Computed values

## Al in place of Ru in the Ru(0001)/SiO$_2$ (amorphous)/Ru(0001) heterostructure with a surplus of 1.1 O per nm², in the electrode's outer plane at interface 1, at a site bonded to 1 O + 9 Ru, 10.5×10¹³ per cm²
LAK results
remark: one site in one model; only its sign was checked against measurements
shift in electron barrier height (positive if the EWF increases): -0.07 eV

## (Be, Sn)-codoped w-AlN with Be on 8.33% and Sn on 8.33% of cation sites, stress-free, one quasi-random Al40Be4Sn4N48 cell, single domain
hybrid DFT (HSE06) results
remark: the same calculation in r2SCAN+rVV10 missed its lab check
piezoelectric coefficient d$_{33}$: 6.1 pm/V
piezoelectric coefficient d$_{31}$: -2.4 pm/V
piezoelectric coefficient d$_{15}$: -2.7 pm/V
d33,f piezo coefficient of a clamped thin film (c-axis direction): 4.56 pm/V

## cubic aluminium phosphide, copper-on-aluminum substitution, charge -2, no free-carrier scattering, 1e20 defects/cm³
HSE06 (partly with r2SCAN force constants) + T-matrix and Boltzmann transport results
remark: the same calculation in r2SCAN missed its lab check on dopants that give free carriers
lattice thermal conductivity at 300 K with defect scattering from the mass difference only: 68.6 W/mK

## lanthanum nickel boride (LaNi$_4$B) [P6/mmm], r2SCAN structure
hybrid DFT (HSE06) results
Sharvin conductance per unit area through the (0001) plane: 0.640 ×10¹⁵ S/m²
Sharvin conductance per unit area through the (10-10) plane: 0.258 ×10¹⁵ S/m²
Sharvin conductance per unit area through the (11-20) plane: 0.260 ×10¹⁵ S/m²
Sharvin conductance per unit area through the (10-11) plane: 0.412 ×10¹⁵ S/m²

## H-passivated Si(110) (one H per top Si atom) in which 9.6 H/nm² have been swapped for Cl, reaction H(surface) + 1/2 Cl2(g) → Cl(surface) + 1/2 H2(g), 1.25 nm² cell
RPBE//r2SCAN+rVV10 results
remark: r2SCAN+rVV10 missed its lab check on metals
mean energy of reaction for building up this coverage from zero: -1.17 eV

## gas-phase dissociation MoCp2(OMe)2⁻ (rearranged) → MoCp(OMe)2 + Cp⁻
ωB97M-V//ωB97X-D3(BJ) results
remark: not checked against measurements; a ground state's spin is unsure
fragmentation energy at 0 K: 1.26 eV

## InGaZnO$_4$ quenched into the amorphous state at 270 K ps⁻¹, O atom (bonded to 1 In and 3 Zn at 1.93 to 2.09 Å), defect-free, quenched sample 7
DFT (r2SCAN) results
remark: such values missed their lab check; a learned potential made the glass
¹⁷O QCC (C_Q): 2.77 MHz
asymmetry parameter η of the electric field gradient tensor: 0.74

## β-trisilicon tetranitride, chromium-on-silicon substitution, charge 0, spin 1, about Cs symmetry, nucleus: Si with 4 N at 1.73 Å, 3.04 Å from the atom with the most spin
PBEsol on HSE06 geometries results
N↑ − N↓ in the atom's Voronoi cell: 0.005 electrons

## bare W(110), HfCl4 adsorbed on a full inhibitor layer of trimethylamine (bound by NMe3 → C3H8N* + ½ H2; 3.4 per nm²), less one molecule per cell,, 1.48 nm² cell, gas at 10 Pa
transition-state theory on rev-vdW-DF2//r2SCAN+rVV10 results
remark: not checked against measurements; with estimated vibrations
log10(θ) at adsorption-desorption equilibrium for the intact molecule, 250 °C, reactions ignored: -8.8

## O-deficient, Sr-doped monoclinic ZrO$_2$ (P21/c), 3.12% of cation sites holding Sr and 1.56% of O sites empty for charge neutrality, clamped to the polar phase's (001) plane at -1% biaxial strain, in its own lowest orientation, one quasi-random Zr31SrO63 cell
DFT (r2SCAN) results
remark: not checked against measurements
calculated E$_{gap}$ (counting any defect levels): 4.22 eV

## the gas-phase dissociative electron attachment e⁻ + CF2=CH → C2HF⁻ + F, parent molecule: 2,2-difluorovinyl radical
CCSD(T)//ωB97X-D3(BJ) results
remark: not checked against measurements
E$_{th}$ (thermochemical, 0 K): 2.88 eV

## single Pb atom on suspended graphene with one C vacancy and N substituted at all 3 rim sites
rev-vdW-DF2 on r2SCAN+rVV10 geometries results
remark: not checked against measurements
through-sheet diffusion barrier from where the atom lands: 6.02 eV

## the gas-phase dissociative electron attachment e⁻ + Rh(allyl)(CO) → Rh(allyl)⁻ + CO
B2GP-PLYP-D3(BJ)//ωB97X-D3(BJ) results
remark: not checked against measurements
E$_{th}$ (thermochemical, 0 K): 1.89 eV

## one Hf atom on free-standing graphene with a single C vacancy whose 3 rim atoms are replaced by N
rev-vdW-DF2 on r2SCAN+rVV10 geometries results
remark: not checked against measurements; assumes that the spin changes freely; leaving the opening costs more
through-sheet diffusion barrier from where the atom lands: 1.66 eV

## amorphous HfO2 with 6.7 OH per nm², Si atom (bonded to O and 3 C) of intact adsorbed SiMe3(OEt), coverage 0.84 per nm²
r2SCAN ΔSCF on r2SCAN+rVV10 geometries results
remark: not checked against measurements; one small patch, and a learned potential made the glass
core-level Si 2p3/2 binding-energy shift (relative to Si bonded to O and 3 C in gaseous SiMe3(OEt)): -0.43 eV
initial-state part of the Si 2p3/2 shift (relative to Si bonded to O and 3 C in gaseous SiMe3(OEt)): 0.63 eV
final-state (screening) part of the Si 2p3/2 shift (relative to Si bonded to O and 3 C in gaseous SiMe3(OEt)): -1.06 eV

## surface reaction AlH(CH$_3$)I_ads → AlHI_ads + CH$_3$_ads on Al$_3$Ta(110), Al termination
harmonic transition-state theory on r2SCAN+rVV10//rev-vdW-DF2 results
remark: the same calculation in rev-vdW-DF2 missed its lab check on barriers; the saddle has no imaginary mode on a rigid slab
log₁₀ of the forward rate constant k$_f$ (s⁻¹) at 200 °C: 3.3
log₁₀ of the forward rate constant k$_f$ (s⁻¹) at 300 °C: 4.8
log₁₀ of the forward rate constant k$_f$ (s⁻¹) at 400 °C: 5.9
log10 of the reverse rate coefficient in s⁻¹ per surface site at 300 °C, for unit coverages of the reacting species: 11.0
log10 of the reactive sticking coefficient at 300 °C: 0.0

## clean ruthenium (0001) surface, reaction HfCp2Cl2 → Hf(C5H5)2Cl* + Cl* (HfCp2Cl2 = dichlorobis(cyclopentadienyl)hafnium) at a full inhibitor layer of butanethiol (bound by BuSH → C4H9S* + ½ H2; 5.7 per nm²), 1.57 nm² cell, gas at 10 Pa
transition-state theory on r2SCAN+rVV10 results
remark: not checked against measurements; a surface atom is drawn up, over an unknown barrier; from a constrained structure, not a true saddle; the final products' energy is unknown; the inhibitors move aside, over an unknown barrier; with estimated vibrations
log10(net TOF / s⁻¹) at 150 °C, without competing reactions: -65.0
log10(net TOF / s⁻¹) at 250 °C, without competing reactions: -53.0
log10(net TOF / s⁻¹) at 350 °C, without competing reactions: -44.8

## amorphous oxide of In and Zn in the atomic ratio 1:5, Zn atom (bonded to 5 O at 1.97 to 2.40 Å), defect-free, quenched sample 2
r2SCAN with semicore states results
remark: such values missed their lab check; a learned potential made the glass
⁶⁷Zn quadrupolar coupling constant C_Q: 10.1 MHz

## clean (100) surface of TiN, H2O adsorbed on a full inhibitor layer of acetic acid (bound by AcOH → C2H3O2* + ½ H2; 5.6 per nm²), 1.78 nm² cell
transition-state theory on rev-vdW-DF2//r2SCAN+rVV10 results
remark: r2SCAN+rVV10 missed its lab check on layers' densities and losses
Arrhenius parameter E$_a$ of molecular desorption at 250 °C: 0.52 eV
log10 of the molecular desorption rate constant in s⁻¹ at 150 °C: 9.5
log10 of the molecular desorption rate constant in s⁻¹ at 250 °C: 10.7
log10 of the molecular desorption rate constant in s⁻¹ at 350 °C: 11.5
log10 of the molecular desorption rate constant in s⁻¹ at 450 °C: 12.0

## Ga vacancy with added H near the interface of amorphous Al$_2$O$_3$ on amorphous InGaZnO$_4$, 2.2 Å into the amorphous InGaZnO4 from interface 1
hybrid DFT (HSE06) results
remark: one site in one model; includes a wider rearrangement of the stack; the passivant doesn't stay bonded at the defect; an unsure charge correction; not checked against measurements
energy gain on capture of a free H atom (positive if bound), Fermi level at the a-InGaZnO$_4$ valence band maximum: 5.92 eV

## 4H-carborundum [P6$_3$mc], carbon interstitial neighboring the fluorine interstitial, 4H polytype, charge -2, spin 1/2, about Cs symmetry, nucleus: C with 4 Si at 1.84 to 1.90 Å, 2.64 Å from the atom with the most spin, mean of 2 alike
PBEsol on HSE06 geometries results
¹³C Fermi contact term a: 60.6 MHz
axial component b of the carbon-13 hyperfine tensor (A∥ = a + 2b): 4.82 MHz
N↑ − N↓ in the atom's Voronoi cell: 0.056 electrons

## the aqueous cleavage of the Si-O bond of Si(OH)2F-OH by HF2⁻, 3 further explicit waters, etchant at 1 mol/L, associative path
LC-ωPBE-D3(BJ)/SMD//B3LYP-D4 results
remark: this method missed its lab check
Gibbs free energy of activation ΔG‡ at 25 °C for the greatest climb from the reactants or any previously reached minimum: 36.0 kJ mol⁻¹
log10 of the per-bond transition state theory rate in s⁻¹ at 25 °C in 1 M etchant: 6.5

## aqueous conversion of [Co(C3H4N2)(OH)(H2O)4]⁺ (octahedral, quartet, ligand bound by 1 ring N, protonated at ring N) to [Co(C3H3N2)(H2O)5]⁺ (octahedral, quartet, ligand bound by 1 ring N), balanced by liquid water; ligand, in any protonation state: pyrazole
ωB97M-V/SMD//B3LYP-D4 with no outer waters results
remark: not checked against measurements
ΔG° at 25 °C: 8.1 kJ mol⁻¹

## cleavage of the Si-N bond in Si(NH$_2$)(OH)$_2$-NH$_2$ (a Si3N4 model cluster) by aqueous F⁻, 3 further explicit waters, etchant at 1 mol/L, associative path
PBE0-D3(BJ)/SMD//B3LYP-D4 results
remark: this method missed its lab check
G$_{rel}$ of the 4th TS (Si–N bond-breaking step, 25 °C, separated reactants as reference): 29.7 kJ mol⁻¹
free energy of the product complex with respect to the isolated reactants at 25 °C: -17.8 kJ mol⁻¹

## methylated a-SiO$_2$ representing SiOCH, with surface densities of 2.8 nm⁻² for Si-CH$_3$ and 1.4 nm⁻² for OH, bis(dimethylamino)dimethylsilane adsorbed, 1.45 nm² cell
transition-state theory on ωB97M-V//r2SCAN+rVV10 results
remark: not checked against measurements; one patch of a glass that a learned potential made; the slab may have a lower form
Arrhenius parameter E$_a$ of molecular desorption at 250 °C: 0.81 eV
log10 of the molecular desorption rate constant in s⁻¹ at 150 °C: 8.6
log10 of the molecular desorption rate constant in s⁻¹ at 250 °C: 10.5
log10 of the molecular desorption rate constant in s⁻¹ at 350 °C: 11.7
log10 of the molecular desorption rate constant in s⁻¹ at 450 °C: 12.6

## (Ca, Hf)-codoped w-AlN with Ca on 4.17% and Hf on 4.17% of cation sites, stress-free, one quasi-random Al44Ca2Hf2N48 cell
DFT (LDA) results
remark: the same calculation in r2SCAN+rVV10 missed its lab check
electromechanical coupling coefficient k_t²: 10.7 %

## gaseous In(NH3)⁻, in loosely held pieces, anion of: ammineindium
ωB97M-V//ωB97X-D3(BJ) results
multiplicity of the electronic ground state: 3

## the aqueous oxidation of the Ge-Si bond of Ge(OH)2F-SiH3 (a cluster model of SiGe) by HO2⁻, 3 further explicit waters, etchant at 1 mol/L, multistep oxidation
ωB97M-V/C-PCM//B3LYP-D4 results
remark: this method missed its lab check; no saddle was found, so a constrained structure stands in for it
relative Gibbs energy of TS1 (Ge-O formation, 25 °C, separated reactants taken as zero): 11.5 kJ mol⁻¹

## gaseous TiCl2(NMe2)2, name: dichlorobis(dimethylamido)titanium
ωB97M-V//ωB97X-D3(BJ) results
N 2p character of the vertically ionized orbital: 60 %
H 1s character of the vertically ionized orbital: 15 %
Ti 3d character of the vertically ionized orbital: 11 %
Cl 3p character of the vertically ionized orbital: 9 %
RMS radius of the vertically ionized orbital: 1.7 Å

## single Ti_Si defect in the first atomic layer of Ni/Si-terminated NiSi(111), axes b < a < c
rev-vdW-DF2 results
remark: this method missed its lab check on pure metals
E$_f$(Ti_Si) with respect to solid Ti and Si: 0.23 eV
segregation energy ΔE$_{seg}$ referenced to a like site 4.9 Å beneath the surface (negative values favour this site): -0.31 eV

## the gas-phase dissociation MoCpH(CO)2 → MoCpH(CO) + CO
ωB97M-V//ωB97X-D3(BJ) results
remark: not checked against measurements; a ground state's spin is unsure
bond dissociation energy (BDE) at 0 K: 1.91 eV

## gas-phase DEA reaction AuCl(CO) + e⁻ → Au(CO)⁻ + Cl
CCSD(T)//ωB97X-D3(BJ) results
remark: not checked against measurements
E$_{th}$ (thermochemical, 0 K): 2.78 eV